| Formula | Symmetry | Case | Theory | Remark | Result |
|---|---|---|---|---|---|
| GaAlIn₂Se₄ | P1, No. 1 | (010) in-plane biaxial strain of +1.6%, no out-of-plane cell relaxation | GGA-PBEsol | - | mean distance to the nearest neighbour 2.578 Å; shortest distance from Al to its first shell of neighbours 2.412 Å; longest distance from Al to its first shell of neighbours 2.441 Å |
| Zr₅Te₄ | I4/m, No. 87 | (001) in-plane biaxial strain of -4.5%, no out-of-plane cell relaxation | r²SCAN | - | mean distance to the nearest neighbour 2.882 Å; shortest distance from Zr to its first shell of neighbours 2.864 Å; longest distance from Zr to its first shell of neighbours 3.092 Å |
| CdIn2SiO6 | R3 | +4.5% uniaxial strain along [0001], other dimensions held | r²SCAN | - | mean distance to the nearest neighbour 1.933 Å; shortest distance from In to its first shell of neighbours 2.082 Å; longest distance from In to its first shell of neighbours 2.336 Å |
| ZnTe | - | under +1.12% shear between [110] and [001] | HSE | - | mean distance to the nearest neighbour 2.656 Å; shortest distance from Te to its first shell of neighbours 2.656 Å; longest distance from Te to its first shell of neighbours 2.666 Å |
| anti-CdCl2-type Cs₂O | R3̄m, No. 166 | (0001) in-plane biaxial strain of +3%, no out-of-plane cell relaxation | GGA-PBEsol | - | mean distance to the nearest neighbour 2.857 Å; shortest distance from O to its first shell of neighbours 2.857 Å; longest distance from O to its first shell of neighbours 2.857 Å |
| GeAs₄S₇ | P3̄m1, No. 164 | lattice parameters set to GeSb₄S₇ values | r²SCAN+rVV10 | - | mean distance to the nearest neighbour 2.618 Å; mean distance from the As site to its 6 nearest neighbours 2.670 Å |
| Os₂FeZrB₂ | Cmmm, No. 65 | up-up-down magnetic order | GGA-PBEsol | - | mean distance to the nearest neighbour 2.243 Å |
| Ba2Li6In | P-3m1 | - | r²SCAN | doubtful: the k-mesh, or the interpolation on it, may be too coarse | mean distance to the nearest neighbour 3.141 Å; shortest distance from Li to its first shell of neighbours 3.012 Å |
| CoPdSi | P4/nmm | on the lattice of PdPtSi | r²SCAN | - | mean distance to the nearest neighbour 2.432 Å; mean distance from the Co site to its 4 nearest neighbours 2.344 Å |
| Ag₃Sc₃Te₂Se₄ | C2/m, No. 12 | under +2.25% shear between [001] and [010] | HSE | - | mean distance to the nearest neighbour 2.748 Å; shortest distance from Se to its first shell of neighbours 2.671 Å; longest distance from Se to its first shell of neighbours 3.031 Å |
| SnMn₂ | P6̄2m, No. 189 | lattice parameters set to Mn₂Ge values | GGA-PBEsol | - | mean distance to the nearest neighbour 2.447 Å; mean distance from the Sn site to its 9 nearest neighbours 2.492 Å |
| Sb₇AlN₄P₄ | P3m1, No. 156 | lattice parameters set to In₇AlN₄P₄ values | r²SCAN | - | mean distance to the nearest neighbour 2.311 Å; mean distance from the Sb site to its first shell of neighbours 2.338 Å |
| Ga₂CoO₆ | Pnnm, No. 58 | lattice parameters set to IrGa₂O₆ values | r²SCAN | - | mean distance to the nearest neighbour 1.878 Å; mean distance from the Co site to its 6 nearest neighbours 1.859 Å |
| β-MoMgO₄ | C2/m, No. 12 | +4.5% uniaxial deformation along [100], cell otherwise fixed | HSE | - | mean distance to the nearest neighbour 1.809 Å; shortest distance from Mo to its first shell of neighbours 1.730 Å; longest distance from Mo to its first shell of neighbours 1.853 Å |
| LuPd5Al2 | I4/mmm | on the lattice of NpPd5Al2 | GGA-PBEsol | - | mean distance to the nearest neighbour 2.651 Å; mean distance from the Lu site to its 12 nearest neighbours 2.935 Å |
| Al₂In₄NAs₅ | P3m1, No. 156 | (0001) in-plane biaxial strain of -3%, no out-of-plane cell relaxation | r²SCAN | - | mean distance to the nearest neighbour 2.369 Å; shortest distance from In to its first shell of neighbours 2.351 Å; longest distance from In to its first shell of neighbours 2.602 Å |
| NiGaF5 | Immm | on the lattice of ZnGaF5 | r²SCAN | - | mean distance to the nearest neighbour 1.883 Å; mean distance from the Ni site to its 2 nearest neighbours 1.895 Å |
| Pb₃NiBa | I4mm, No. 107 | lattice parameters set to BaPdPb₃ values | r²SCAN | - | mean distance to the nearest neighbour 2.888 Å; mean distance from the Ni site to its 5 nearest neighbours 2.715 Å |
| PtMn₃ | P4̄m2, No. 115 | +1.6% uniaxial deformation along [100], cell otherwise fixed | GGA-PBEsol | - | mean distance to the nearest neighbour 2.570 Å; shortest distance from Pt to its first shell of neighbours 2.573 Å; longest distance from Pt to its first shell of neighbours 2.699 Å |
| WMoZrN₃ | Imm2, No. 44 | lattice parameters set to ZrMoCrN₃ values | GGA-PBEsol | - | mean distance to the nearest neighbour 1.914 Å; mean distance from the W site to its 4 nearest neighbours 1.910 Å |
| GaNiMo₄S₈ | F4̄3m, No. 216 | lattice parameters set to Cr₄NiGaS₈ values | GGA-PBEsol | - | mean distance to the nearest neighbour 2.200 Å; mean distance from the Mo site to its 6 nearest neighbours 2.431 Å |
| Zn₅PbS₅Se | P3m1, No. 156 | lattice parameters set to HgZn₅S₅Se values | GGA-PBEsol | - | mean distance to the nearest neighbour 2.339 Å; mean distance from the Pb site to its 4 nearest neighbours 2.738 Å |
| RhSrBaGe | R3m, No. 160 | (0001) in-plane biaxial strain of -3%, no out-of-plane cell relaxation | r²SCAN | - | mean distance to the nearest neighbour 2.844 Å; shortest distance from Ge to its first shell of neighbours 2.434 Å; longest distance from Ge to its first shell of neighbours 2.434 Å |
| Ti₂CrTe₄ | C2/m, No. 12 | 120° spiral spin structure | GGA-PBEsol | - | mean distance to the nearest neighbour 2.698 Å |
| ScLiK₂Br₆ | I4/m, No. 87 | (001) in-plane biaxial strain of +1.5%, no out-of-plane cell relaxation | HSE | - | mean distance to the nearest neighbour 2.829 Å; shortest distance from Br to its first shell of neighbours 2.660 Å; longest distance from Br to its first shell of neighbours 2.850 Å |
| LaFe2Ga | P63/mmc | on the lattice of LaFe2Si | r²SCAN | - | mean distance to the nearest neighbour 2.541 Å; mean distance from the Ga site to its 6 nearest neighbours 2.397 Å |
| Pt₄TiS₄Se₆ | P3m1, No. 156 | under +6.75% shear between [11̄00] and [0001] | r²SCAN+D3(BJ) | - | mean distance to the nearest neighbour 2.462 Å; shortest distance from S to its first shell of neighbours 2.401 Å; longest distance from S to its first shell of neighbours 2.446 Å |
| Pb₃P₂Se₆ | P3̄, No. 147 | +2% uniaxial deformation along [11̄00], cell otherwise fixed | HSE | - | mean distance to the nearest neighbour 2.495 Å; shortest distance from P to its first shell of neighbours 2.266 Å; longest distance from P to its first shell of neighbours 2.270 Å |
| Pd₃V₄Ti₂ | Fmm2, No. 42 | under +1.5% shear between [010] and [001] | r²SCAN | - | mean distance to the nearest neighbour 2.567 Å; shortest distance from V to its first shell of neighbours 2.488 Å; longest distance from V to its first shell of neighbours 3.126 Å |
| AgCu4PtSn2 | Pmm2 | on the lattice of AgCu4NiSn2 | r²SCAN | - | mean distance to the nearest neighbour 2.661 Å; mean distance from the Pt site to its 12 nearest neighbours 2.743 Å |
| Nb₆Mg₃O₁₁ | P3̄m1, No. 164 | (101̄0) in-plane biaxial strain of +1.5%, no out-of-plane cell relaxation | HSE | - | mean distance to the nearest neighbour 2.059 Å; shortest distance from Mg to its first shell of neighbours 2.010 Å; longest distance from Mg to its first shell of neighbours 2.110 Å |
| La2Ir3NiP4 | P-4m2 | +1.2% shear strain between [110] and [001] | r²SCAN | doubtful: the cell's symmetry or starting geometry may have kept it from a lower structure | mean distance to the nearest neighbour 2.542 Å; shortest distance from P to its first shell of neighbours 2.360 Å; longest distance from P to its first shell of neighbours 2.463 Å |